r²SCAN+rVV10 predicts that AgLaSb<sub>2</sub> (P4/nmm, no. 129) has an E<sub>f</sub> of -0.86 eV atom⁻¹. r²SCAN+rVV10 gives La<sub>2</sub>CI<sub>2</sub> (P-3m1, no. 164) an E<sub>f</sub> of -1.10 eV atom⁻¹. r²SCAN+rVV10 predicts that W<sub>4</sub>TbNa<sub>5</sub>O<sub>16</sub> (I4<sub>1</sub>/a, no. 88) has an E<sub>f</sub> of -2.55 eV atom⁻¹. r²SCAN+U predicts that VYO<sub>3</sub> (Pnma, no. 62) has an E<sub>f</sub> of -3.29 eV atom⁻¹. PBE predicts that VCrP (P4/nmm) (no spin) has an E<sub>f</sub> of -0.62 eV atom⁻¹. PBE gives SnNiMnLi (F-43m, no. 216) an E<sub>f</sub> of -0.20 eV atom⁻¹. r2SCAN predicts that Ba(BF4)2 (C2/m) has an E<sub>f</sub> of -3.50 eV atom⁻¹. r2SCAN gives Na<sub>5</sub>Te<sub>3</sub> (I4/m, no. 87) an E<sub>f</sub> of -1.03 eV atom⁻¹. r²SCAN+U gives CoRb<sub>2</sub>Cl<sub>6</sub> (Fm-3m, no. 225) an E<sub>f</sub> of -1.30 eV atom⁻¹. r2SCAN gives GaCuTa (Cmcm, no. 63) an E<sub>f</sub> of -0.26 eV atom⁻¹. r2SCAN predicts that LiMo3C2O2 (P63/mmc) has an E<sub>f</sub> of -1.15 eV atom⁻¹. r²SCAN+rVV10 predicts that SnGa<sub>2</sub>BaSe<sub>6</sub> (P1, no. 1) has an E<sub>f</sub> of -1.00 eV atom⁻¹. r2SCAN gives Lu<sub>2</sub>Se<sub>3</sub> (Pnma, no. 62) an E<sub>f</sub> of -2.01 eV atom⁻¹. r2SCAN gives CsNaLi2(N3)4 (C2) an E<sub>f</sub> of -0.11 eV atom⁻¹. r2SCAN gives AuMgAs (P6<sub>3</sub>mc, no. 186) an E<sub>f</sub> of -0.38 eV atom⁻¹. r2SCAN gives LTO CuLa<sub>2</sub>O<sub>4</sub> an E<sub>f</sub> of -2.85 eV atom⁻¹. r2SCAN predicts that LiBO<sub>2</sub> (P3<sub>1</sub>21, no. 152) has an E<sub>f</sub> of -2.43 eV atom⁻¹. When LiBO2 (P21/c) is measured, the formation enthalpy is -1032.2 kJ/mol, or -2.6745 eV/atom (298.15 K). r2SCAN predicts that Mg2Ni3Ga (P-3m1) has an E<sub>f</sub> of -0.23 eV atom⁻¹. r2SCAN gives SbSI (P212121) an E<sub>f</sub> of -0.31 eV atom⁻¹. Experimentally, SbSI (phase not stated) has a formation enthalpy of -25.4 kcal/mol, or -0.367 eV/atom (vapour pressure measurement). r²SCAN+U gives Fe2VO4 (Cm) an E<sub>f</sub> of -1.90 eV atom⁻¹. r2SCAN predicts that NbMnSi (P-62m) has an E<sub>f</sub> of -0.60 eV atom⁻¹. r²SCAN+rVV10 gives WTe2 (C2/m) an E<sub>f</sub> of -0.11 eV atom⁻¹. Experimentally, WTe2 (Pmn21) has a formation enthalpy of -38 kJ/mol (single crystal, 298.15 K, fluorine combustion calorimetry). r²SCAN+U predicts that Cr<sub>2</sub>KF<sub>7</sub> (Imma, no. 74) has an E<sub>f</sub> of -3.06 eV atom⁻¹. r2SCAN gives RhFeSr<sub>2</sub>O<sub>6</sub> (I4/m, no. 87) an E<sub>f</sub> of -2.05 eV atom⁻¹. r2SCAN gives Li<sub>2</sub>SO<sub>4</sub>·H<sub>2</sub>O (P2<sub>1</sub>, no. 4) an E<sub>f</sub> of -1.75 eV atom⁻¹. Experiment gives it a formation enthalpy of -414.2 kcal/mol for Li2SO4(H2O) (298 K). HSE06 gives CdSO4 (Cmcm) an E<sub>f</sub> of -1.45 eV atom⁻¹. Measurements on CdSO4 (Pmn21) find a formation enthalpy of -933.5 kJ/mol (298 K). r2SCAN gives SrCl<sub>2</sub>O<sub>8</sub> (P-1, no. 2) an E<sub>f</sub> of -0.69 eV atom⁻¹. As measured, SrCl2O8 (phase not stated) has a formation enthalpy of -762.69 kJ/mol (298 K). r2SCAN gives GdMgTl (P63mc) an E<sub>f</sub> of -0.38 eV atom⁻¹. r2SCAN gives Co<sub>4</sub>Zr<sub>5</sub>Sc<sub>3</sub>Si<sub>8</sub> (Pmm2, no. 25) an E<sub>f</sub> of -0.81 eV atom⁻¹. PBE gives MgTeO<sub>3</sub> (Pnma, no. 62) an E<sub>f</sub> of -1.68 eV atom⁻¹. r2SCAN gives BeCu<sub>2</sub>Mg<sub>2</sub>Si (Cmcm, no. 63) an E<sub>f</sub> of -0.17 eV atom⁻¹. r²SCAN+rVV10 predicts that TcCl<sub>4</sub> (I4/mmm, no. 139) has an E<sub>f</sub> of -0.79 eV atom⁻¹.